Simulation summary

Within r2SCAN, Y₆MgSi₂Se₁₄ (P3) is found to have an effective mass of electrons in the (001) plane of 0.98 m₀ and a m_e* along c of 0.81 m₀.
Within r²SCAN+rVV10, CmTe₂O₅Br (I4/mmm) is found to have an effective mass of electrons in the (001) plane of 0.59 m₀ and a m_e* along c of 1.1 m₀.
Within r²SCAN+rVV10, KTbMgBr₆ (P3̄1c) is found to have an effective mass of electrons in the (001) plane of 1.8 m₀ and a m_e* along c of 6.3 m₀.
Ca₅Ta₄O₁₅ (P3̄c1) was studied in r2SCAN, where its effective mass of electrons in the (001) plane equals 1.1 m₀ and its m_e* along c equals 9.0 m₀.
Within r²SCAN+rVV10, (NH₃OH)₂SiF₆·2H₂O (C2/c) is found to have a m_e* at 2° from the ab-plane normal of 0.70 m₀, an electron mass parallel to the b-axis of 0.92 m₀ and an electron effective mass m_e* at 2° from a of 4.0 m₀.
Within r²SCAN+rVV10, NaZn2GaCl6 (C2/c) is found to have an electron effective mass at 15° from the normal to the bc plane of 0.62 m₀, an electron mass parallel to the b-axis of 4.1 m₀ and an electron effective mass along a direction 15° from [001] of 6.5 m₀.
InGa₃O₆ (P1̄) was studied in r2SCAN, where its m_e* at 4° from the ab-plane normal equals 0.25 m₀, its electron effective mass m_e* at 9° from a equals 0.25 m₀ and its m_e* at 15° from the (010) plane normal equals 0.26 m₀.
C₂₀H₁₄ClNO₂ (P1̄) was studied in r²SCAN+rVV10, where its electron effective mass m_e* at 2° from a equals 4.8 m₀.
Within r²SCAN+rVV10, Na8Bi2Te (Immm) is found to have a conduction-band effective mass along a of 0.087 m₀, an electron mass parallel to the b-axis of 0.087 m₀ and a m_e* along c of 0.11 m₀.
BaMg₂Bi₂ (P3̄m1) was studied in r²SCAN+rVV10, where its effective mass of electrons in the (001) plane equals 0.24 m₀ and its m_e* along c equals 1.7 m₀.
Within r2SCAN, CsCeReN₄ (P2₁/m) is found to have an electron mass parallel to the b-axis of 13 m₀ and an electron effective mass m_e* at 3° from a of 25 m₀.
Within r2SCAN, Sr₂AuF₆ (Cmce) is found to have a m_e* along c of 49 m₀.
KIF (I4/mmm) was studied in r²SCAN+rVV10, where its effective mass of electrons in the (001) plane equals 1.6 m₀ and its m_e* along c equals 0.54 m₀.
Rb2CaHfTe4 (P2/m) was studied in r²SCAN+rVV10, where its electron mass parallel to the b-axis equals 0.19 m₀, its effective mass of electrons in the [101] direction equals 1.5 m₀ and its effective electron mass at 7° to the [101̄] direction equals 26 m₀.
Within r²SCAN+rVV10, Sr5OS4 (I4) is found to have an effective mass of electrons in the (001) plane of 0.54 m₀ and a m_e* along c of 0.44 m₀.
Within r2SCAN, NaYSiS₄ (P2₁/m) is found to have an electron mass parallel to the b-axis of 0.67 m₀, an electron effective mass m_e* at 6° from a of 0.85 m₀ and a m_e* at 6° from the ab-plane normal of 7.8 m₀.